Computed values

Formula  Space group  Method  Result
Mo₃Ag  No. 65  DFT (PBEsol)  a-axis lattice constant 3.173 Å; lattice parameter b 4.348 Å; c 9.067 Å; theoretical density 10.51 g/cm³; mean nearest-neighbor separation 2.691 Å
GaAlP₂  No. 115  DFT (PBEsol)  a-axis lattice constant 3.859 Å; c 5.450 Å; theoretical density 3.246 g/cm³; mean nearest-neighbor separation 2.361 Å
TiRuAgAl  No. 119  DFT (PBEsol)  a-axis lattice constant 3.735 Å; c 8.507 Å; theoretical density 7.943 g/cm³; mean nearest-neighbor separation 2.641 Å
TiMo  No. 221  DFT (PBEsol)  a-axis lattice constant 3.125 Å; theoretical density 7.824 g/cm³; mean nearest-neighbor separation 2.706 Å